C₁₇H₁₅NO₄ (P1), (001) biaxial strain, ε = -2% by HSE06+D3(BJ) -> computed smallest direct gap 3.387 eV
InScYN₃ (Imm2) by DFT-PBEsol -> computed smallest direct gap 1.463 eV
Zr₇HfC₄P (R3m) by MS-PBEl -> volume 17.2 Å³ per atom
GeC (R3m) by MS2 (remark: doubtful: it includes the strain energy of another functional's geometry) -> formation energy 0.41 eV per atom
Sn₂GaFe₃ (P6/mmm) by MACE-MPA-0 (machine-learned potential) (remark: not the ground state) -> lowest optical phonon at the zone centre (negative if imaginary) 91.25 cm⁻¹
PbSnGe₄Si₁₀ (Amm2) by DFT (r2SCAN) -> lattice constant a 8.003 Å, lattice constant b 7.997 Å, lattice constant c 11.26 Å, density 4.137 g/cm³, mean distance to the nearest neighbour 2.399 Å, shortest distance from Pb to its first shell of neighbours 2.613 Å
AuSrO₂ (C2/m), uniaxial strain ∥ [010]: -1.5%, transverse dimensions constant by hybrid DFT (HSE06) (remark: doubtful: the k-points may have missed a band edge, or a crossing of bands) -> computed band gap 3.00 eV
SnPbMgSe₃ (P3m1) by DFT-PBEsol -> bulk modulus 58 GPa
WTaN₂ (P6̄m2), (0001) biaxial strain, ε = -3.6% by LDA (VWN) -> density of states within about 0.2 eV of the Fermi level 0.363 states/eV per atom, mean Fermi velocity 6.338 10⁵ m/s
Sn₂ZrFe₂ (I4/mmm) by AM05 -> magnetic moment 1.02 μB per atom
Bi₂Sr₂S₇ (Imma), 2 GPa by DFT-PBEsol -> volume 25.0 Å³ per atom
Pt₃Ta (Pm3̄m) by DFT-PBEsol -> elastic constant C44 79.86 GPa, Poisson's ratio (Hill average) 0.372, longitudinal speed of sound in a polycrystal 4.407 km/s, transverse speed of sound in a polycrystal 1.988 km/s, elastic Debye temperature 268.1 K
AgSe (I4/m), -2.4% uniaxial strain along [001] by TASK -> density of states within about 0.2 eV of the Fermi level 0.310 states/eV per atom
Au3VS3Te (R3m) by DFT-PBEsol -> elastic constant C13 28.30 GPa, elastic constant C33 48.23 GPa, elastic constant C44 21.14 GPa, Poisson's ratio (Hill average) 0.295, longitudinal speed of sound in a polycrystal 2.947 km/s, transverse speed of sound in a polycrystal 1.588 km/s
Au2CuAgIn4Te8 (Amm2), +3% biaxial strain in the (001) plane, other dimensions held by N12 -> computed band gap 0.00 eV
C12Br8N4S2 (C2/m) by SOGGA -> density of states within about 0.4 eV of the Fermi level 0.248 states/eV per atom
MgK₂Cl₂I₂ (I4/mmm), 2 GPa by hybrid DFT (HSE06) -> lattice constant a 4.928 Å, lattice constant c 17.21 Å, density 3.396 g/cm³, mean distance to the nearest neighbour 2.834 Å, shortest distance from I to its first shell of neighbours 2.888 Å, longest distance from I to its first shell of neighbours 2.888 Å
TlFe₂Te₃ (Cmcm), ↑↑↓↓ spin order by HSEsol -> largest spin moment on one atom 2.938 μB
Ag₃ZnLaSi₂ (Amm2) by DFT (r2SCAN) (remark: doubtful: it includes the strain energy of another functional's geometry) -> formation energy -0.32 eV per atom
Ga₂Y₂Sc₃N₇ (R3m), +2.4% (0001) biaxial strain, out-of-plane dimension fixed by DFT (r2SCAN) -> electron effective mass 0.43 electron masses
NbCuAl (Imma) by DFT-PBEsol (remark: without LO-TO splitting) -> highest zone-center phonon 502 cm⁻¹
Ag₂V₃TiSc₆ (I4mm) by DFT-PBEsol (remark: not the ground state; doubtful) -> density of states within about 0.4 eV of the Fermi level 1.165 states/eV per atom, spin polarisation near the Fermi level -11.40 %, largest spin moment on one atom 2.337 μB
IrHf₂Si₂ (C2/m) by TM (remark: doubtful: it includes the strain energy of another functional's geometry) -> formation energy -1.05 eV per atom
Mn₃Ni₅ (I4/mmm) by PBEsol+SOC -> magnetic moment 1.64 μB per atom